* FeCo (space group R-3m), (01-15) surface: r²SCAN work function 4.4 eV
* KYTe2 (potassium yttrium telluride) (space group R-3m): Boltzmann equation in r2SCAN+rVV10 wave-like tunneling fraction of the lattice thermal conductivity at 300 K from the Boltzmann transport equation with r2SCAN 2.27 %, max-to-min anisotropy ratio of the phonon thermal conductivity at 300 K from r²SCAN BTE calculations 1.74, minimum principal component of κph(300 K) from the BTE at the r²SCAN level 2.42 W m⁻¹ K⁻¹, average relative linewidth ⟨Γ/ω⟩ at 300 K from the r2SCAN phonon Boltzmann equation 1.34 %, Tr(κL)/3 at 300 K from DFT (r2SCAN) and the Boltzmann transport equation 3.61 W m⁻¹ K⁻¹
* calcite-type aluminum orthoborate: HSE06 computed smallest direct gap 8.07 eV
* Bi3ScS6 (space group P21/m), temperature: 600, bands: hse06, carriers: holes, doping: 19: r2SCAN's bands fitted to HSE06's (with spin-orbit coupling) bandgap of the input band structure (HSE06 with SOC) 1.17 eV
* Li2CuSb (lithium copper antimonide) (space group F-43m): Boltzmann equation in r2SCAN wave-like tunneling fraction of the lattice thermal conductivity at 300 K from the Boltzmann transport equation with r2SCAN 5.95 %, max-to-min anisotropy ratio of the phonon thermal conductivity at 300 K from r²SCAN BTE calculations 1.00, minimum principal component of κph(300 K) from the BTE at the r²SCAN level 3.88 W m⁻¹ K⁻¹, average relative linewidth ⟨Γ/ω⟩ at 300 K from the r2SCAN phonon Boltzmann equation 3.16 %, average lattice thermal conductivity at 300 K (r2SCAN) 3.88 W m⁻¹ K⁻¹
* BiRuO5 (bismuth ruthenium oxide) (space group P1): r2SCAN+rVV10 shear modulus 14 GPa, Young's modulus E 35 GPa
* intermetallic BaGaBi2 (space group C2/c): r2SCAN+rVV10 mass density 7.97 g cm⁻³, energy relative to competing phases 49 meV/atom, cohesive energy Ec 3.18 eV/atom, density of states at the Fermi energy 0.43 per eV per atom
* CrGeO4 (space group I41md): r²SCAN mass density 5.58 g cm⁻³, energy relative to competing phases 26 meV/atom, cohesive energy Ec 5.10 eV/atom
* Ni2TaAl (space group Fm-3m): r2SCAN+rVV10 net magnetic moment μ 0.0 μ_B/atom
* YBiSe3 (yttrium bismuth selenide) (space group R3m): r²SCAN mass density 6.01 g cm⁻³, energy relative to competing phases 38 meV/atom, cohesive energy Ec 4.07 eV/atom
* Cu2CdSiSe4 (space group Pmn21): HSE06+D3 mean atomic volume 22 Å^3/atom
* Ca2Ge3O8 (space group C2/m): Boltzmann equation in r2SCAN wave-like tunneling fraction of the lattice thermal conductivity at 300 K from the Boltzmann transport equation with r2SCAN 6.37 %, maximum-to-minimum directional phonon thermal conductivity ratio at 300 K from the r²SCAN functional 1.67, lowest directional κL at 300 K (r2SCAN) 6.07 W m⁻¹ K⁻¹, mean fractional phonon linewidth ⟨Γ/ω⟩ at T = 300 K from r²SCAN 2.5 %, Tr(κL)/3 at 300 K from DFT (r2SCAN) and the Boltzmann transport equation 7.63 W m⁻¹ K⁻¹
* Cu3As (tricopper arsenide) (space group Pm-3m): r²SCAN net magnetic moment μ 0.0 μ_B/atom
* Al2(CN2)3 (space group R-3c): r2SCAN+rVV10 mean atomic volume 10 Å^3/atom
* AgBi3S5 (silver bismuth sulfide) (space group C2/m), (001) surface: r2SCAN+rVV10 (remark: may be polar) specific surface energy 0.5 J/m²
* LuWO4 (lutetium tungsten oxide) (space group P2/c): derived from Berry phases for the Born charges (r2SCAN+U) maximum principal-axis Born charge Z* for W 5.94 e
* CoNiSi4 (cobalt nickel silicide) (space group R-3m), gap: HSE06, wavelength: 365, period: 100, width: 30, height: 150: Meep, on PBEsol wire-grid polarizer extinction ratio at 365 nm 34.3 dB, wire-grid polarizer transmittance at 365 nm 64 %
* MgTaN2 (magnesium tantalum nitride) (space group I41/amd): r2SCAN, from the optical spectrum conduction-electron plasma energy 5.56 eV
* Ta3AlC2 MAX phase: r²SCAN width of the hyperbolic energy window 0.00 eV, CIELAB chroma 5, perceptual lightness L* 82, a* (CIE 1976 L*a*b*) -4, b* 3, minimum ħω_p over polarizations 1.59 eV
* Sc5Se6 (scandium selenide) (space group C2/m): r2SCAN with the coupling to phonons Sommerfeld coefficient γ (r2SCAN, SOC-corrected where applicable) 17.31 mJ/(mol K²)
* NaSrLaBr6 (sodium strontium lanthanum bromide) (space group P3), wavelength: 193, thickness: 1000, diameter: 30, bias: 2, gap: HSE06, bands: hse06: a photodiode's simulation (drift-diffusion, with HSE06's gap and carriers and r2SCAN's spectrum) bandwidth (BW) as a photodiode 0.496 GHz, quantum efficiency at a wavelength of 193 nm 100 %, bandwidth-efficiency product (BEP) 0.50 GHz, saturation current density J_sat 78.9 A/cm²
* ScTeBr (space group Pmmn), wavelength: 193, thickness: 2000, diameter: 50, bias: 3, gap: HSE06, bands: hse06: a photodiode's simulation (drift-diffusion, with HSE06's gap and carriers and r2SCAN's spectrum) bandwidth (BW) as a photodiode 2.04 GHz, quantum efficiency at a wavelength of 193 nm 100 %, bandwidth-efficiency product (BEP) 2.04 GHz, saturation current density J_sat 114.4 A/cm²
* BaAu2SiSe4 (space group I222): r2SCAN+rVV10 total (electronic + ionic) dielectric constant 13
* Zn6VO4(PO4)3 (space group P1): r²SCAN shear modulus 28 GPa, Young's modulus E 76 GPa